Calculated properties

PBE gives the (001) rock-salt zinc oxide surface (12.8 Å thick film) an ionization potential (IP) of 5.21 eV. Measurements on ZnO (P63mc) find an ionisation energy of 7.4 eV. SevenNet-0 (machine-learned potential) predicts that Al4YLa3O12 (space group Im-3m) (remark: doubtful: the cell and its end members may not have kept one structure) has a mixing enthalpy with respect to Pm-3m LaAlO3 and Pm-3m YAlO3 of 1.903 meV/atom.